| Crystal | Space group | System | Theory | Remark | Result |
|---|---|---|---|---|---|
| m-hafnium dioxide | - | Ca-F pair (Ca_Hf–F_O), charge 0, spin 1/2, on the O site with 3 Hf at a mean 2.08 Å, about C1 symmetry, nucleus: O with 1 O at 2.13 Å and 4 Hf at 2.21 to 2.34 Å, 2.13 Å from the atom with the most spin | HSE06 hybrid DFT | this charge is never the stable one | isotropic part of the ¹⁷O hyperfine tensor -69.9 MHz; anisotropic part b of the ¹⁷O hyperfine interaction (A∥ = a_iso + 2b) -58.1 MHz; ¹⁷O C_Q -5.65 MHz; η 0.04; Voronoi spin population of the atom 0.354 electrons; s contribution to the site's PAW-sphere spin magnetisation 0.011 electrons |
| cubic yttrium(III) oxide | Ia-3 | N-N pair (N_O–N_O), charge +3, spin 1/2, about C1 symmetry, nucleus: Y with 5 O at 2.13 to 2.29 Å and 1 N at 2.58 Å, 2.58 Å from the atom with the most spin | PBEsol on HSE06 geometries | the isotropic part lacks core polarization | isotropic hyperfine constant a of yttrium-89 -10.2 MHz; Y-89 axial HFCC b (A∥ = a_iso + 2b) -1.57 MHz |
| CH3CHOH(ads) → CH3CHO(ads) + H(ads) on the Ni(111) surface | - | - | optB88-vdW//rev-vdW-DF2 | the same calculation in rev-vdW-DF2 missed its lab check | activation barrier relative to the adsorbed reactant 0.71 eV |
| a Si dangling bond (backed by two O and one Si) with added Br near the interface of SiO2 on Si0.75Ge0.25(110) strained to Si | - | 1.4 Å into the amorphous SiO2 from interface 1 | HISS | one site in one model; the site was built around H, so may be tight; a lower structure may be missing; not checked against measurements | binding energy E_b referenced to an isolated Br atom, positive for a bound state, with the defect charge unchanged at 0 3.23 eV; E_bind(Br) (relative to the isolated atom, ε_F at the VBM of Si0.75Ge0.25, positive if exothermic) 2.74 eV; BE w.r.t. free Br atom (positive = bound, midgap E_F in Si0.75Ge0.25) 3.23 eV; Br binding energy relative to the gas-phase atom (positive when bound, electron chemical potential at the Si0.75Ge0.25 CBM) 3.23 eV |